Simulation summary

PBEsol run on P2Pd4Y (P42/mnm, tetragonal), neutral native Y interstitial (Y_i), 28-atom cell, from the pure elements (remark: doubtful: the cell, or its vacuum, may be too small for this result) finished: ΔEf = 4.15 eV
HISS run on MgMnBi2S4Br2 (C2/m), (010) surface, 7.8 Å film (remark: not the ground state) finished: electron affinity (EA) = 3.64 eV
TM run on K2ZrF6 (C2/c), (110) surface, 11.3 Å film (remark: doubtful: it includes the strain energy of another functional's geometry) finished: specific surface energy = 0.38 J/m2
PBEsol run on CsRbSbTl (Imm2, orthorhombic) finished: wavenumber of the lowest-lying optical phonon at the Brillouin zone centre (negative if imaginary) = 36.12 cm⁻¹
PBEsol run on CoSn4 (100) surface (P4/nbm, tetragonal), 12.4 Å film finished: vacuum work function = 4.17 eV
r2SCAN+D4 run on CaCl3Rb (R3c, rhombohedral), neutral Rb vacancy (V_Rb), 30-atom cell finished: M_tot per cell = 0.965 μB, largest single-site spin moment (m_max) = 0.129 μB
r2SCAN+rVV10 run on LaVO4 (P4/nbm) finished: ΔEf = -3.27 eV/atom
MACE-MPA-0 (machine-learned potential) run on Hf3Nb3SiSn (R-3, rhombohedral) finished: ΔEf = -0.27 eV/atom
HSE06 run on HfZr2PtAu2Al3 (Amm2), Cu substituting for Au, 1 in 8 finished: mean density of states in a window of roughly ±0.4 eV centred on EF = 0.293 states/eV per atom
rev-vdW-DF2 run on C9GeMo2Si6W2 (Cm, monoclinic), far pair (remark: doubtful: it includes the strain energy of another functional's geometry) finished: pair binding energy (negative = bound) = -0.084 eV
r2SCAN run on AuBiOSe (Cmme, orthorhombic) finished: lattice constant a = 5.667 Å, b-axis length = 5.708 Å, lattice constant c = 9.724 Å, density ρ = 10.58 g/cm^3, mean NN distance = 2.436 Å, mean separation ⟨d⟩ between selenium and its 2 closest neighbors = 2.514 Å
r2SCAN run on Se2Zr (100) surface (Pca21, orthorhombic), 10.0 Å film finished: specific surface energy = 0.81 J/m2
WC run on Co5Pd (P-3m1, trigonal), Pt incorporated on the Pd sublattice (Pt_Pd), 25% Pt finished: mean density of states in a window of roughly ±0.4 eV centred on EF = 0.993 states/eV per atom, spin polarization near EF = -48.01 %, M_tot per cell = 33.52 μB, largest single-site spin moment (m_max) = 1.805 μB
r2SCAN+SOC run on C3Ti2Zr (I4/mmm, tetragonal), B incorporated on the C sublattice (B_C) (next to 2 Ti and 4 Zr), 1 in 15 finished: mean density of states in a window of roughly ±0.4 eV centred on EF = 0.157 states/eV per atom
r2SCAN run on Hf5Si3 (P63/mcm, hexagonal), Li incorporated on the Si sublattice (Li_Si), 1 in 12 finished: energy of substitution = 3.27 eV
PBEsol run on SrCa3Mg (Pm-3m), Eu substituting for Sr, 1 in 6 finished: mean density of states in a window of roughly ±0.4 eV centred on EF = 1.224 states/eV per atom, spin polarization near EF = 10.06 %, M_tot per cell = 7.614 μB, largest single-site spin moment (m_max) = 7.107 μB
HISS run on BHf (001) surface (Cmcm, orthorhombic), 6.4 Å film finished: vacuum work function = 3.17 eV
PBEsol run on Cu3AgSi2Se6 (P1) finished: ΔEf = -0.25 eV/atom
PBEsol run on Ca2LaCu (P4mm), neutral Ca vacancy (13-fold site), 32-atom cell, from the pure elements finished: ΔEf = 1.26 eV
HSE06 run on CuMg3PtY3Zn (P3, trigonal), neutral Pt-on-Mg antisite defect (Pt_Mg), 27-atom cell finished: mean density of states in a window of roughly ±0.4 eV centred on EF = 0.631 states/eV per atom
r2SCAN run on Hf2Sb (I4/mmm, tetragonal), Cd incorporated on the Sb sublattice (Cd_Sb), 1 in 16 finished: mean density of states in a window of roughly ±0.4 eV centred on EF = 0.677 states/eV per atom
HSE06 run on NiAs-type TiSe (P63/mmc), (11-20) surface, 8.4 Å film (remark: doubtful: it includes the strain energy of another functional's geometry) finished: specific surface energy = 0.96 J/m2
r2SCAN run on Cu2Zn3 (Fdd2), (100) surface, 4.3 Å film finished: specific surface energy = 1.04 J/m2
SevenNet-l3i5 (machine-learned potential) run on Mo2TaW (Imm2, orthorhombic) (remark: without LO-TO splitting) finished: highest optical phonon frequency at Γ = 222 cm⁻¹
PBEsol run on CrFeGeRu (R3m, rhombohedral), neutral Ge vacancy (V_Ge), 32-atom cell (remark: doubtful) finished: M_tot per cell = 0.171 μB, largest single-site spin moment (m_max) = 2.004 μB
PBEsol run on D022 Al3Nb, Ru incorporated on the Nb sublattice (Ru_Nb), 1 in 9 finished: energy of substitution = 0.75 eV
HSE06 run on CoMn2Zn (110) surface (P4mm, tetragonal), 6.0 Å film (remark: doubtful: it includes the strain energy of another functional's geometry) finished: specific surface energy = 0.80 J/m2
HSE06 run on Ti2NbRu3, (110) film, about 9 Å thick ({110} on the underlying cubic axes), with Al for the outermost Ru finished: calculated band gap = 0.00 eV
HSE06 run on I6PdRb2 (111) surface (Fm-3m, cubic), 12.8 Å film finished: calculated band gap = 0.85 eV
HSE06 run on CSi6Sn (P3m1, trigonal) (remark: doubtful) finished: mean density of states in a window of roughly ±0.4 eV centred on EF = 0.105 states/eV per atom
r2SCAN+D3(BJ) run on AsP3 (Cm, monoclinic), sheet, 4 layers (remark: doubtful) finished: ionization energy = 5.56 eV
WC run on MnAl12 (Im-3), Re substituting for Mn, 1 in 4 finished: mean density of states in a window of roughly ±0.4 eV centred on EF = 0.291 states/eV per atom